ZrMoAl6 in P4/mmm was studied in DFT-r2SCAN, where its Zr-site V_zz equals -3.51 ×10²¹ V/m², its η of the EFG at Zr equals 0.00, its magnitude of C_Q(Zr) equals 15.0 MHz, its highest NQR transition frequency for Zr equals 4.49 MHz, its Mo-site V_zz equals -14.6 ×10²¹ V/m² and its η of the EFG at Mo equals 0.00.
Within DFT-r2SCAN, YSc₂Zr in C2/m is found to have an Y-site V_zz of 3.67 ×10²¹ V/m², a η of the EFG at Y of 0.58, a Zr-site V_zz of -4.65 ×10²¹ V/m², a η of the EFG at Zr of 0.78, a magnitude of C_Q(Zr) of 19.8 MHz and a highest NQR transition frequency for Zr of 5.42 MHz.
CaAu₂Si in Cmcm was studied in DFT-r2SCAN, where its Ca-site V_zz equals -1.04 ×10²¹ V/m², its η of the EFG at Ca equals 0.47, its magnitude of C_Q(Ca) equals 1.03 MHz, its highest NQR transition frequency for Ca equals 0.215 MHz, its Si-site V_zz equals -0.68 ×10²¹ V/m² and its η of the EFG at Si equals 0.49.
KNpSnCl₆ in P3̄1c was studied in r2SCAN+U, where its Cl-site V_zz equals -4.75 ×10²¹ V/m², its η of the EFG at Cl equals 0.74, its magnitude of C_Q(Cl) equals 9.38 MHz and its highest NQR transition frequency for Cl equals 5.10 MHz.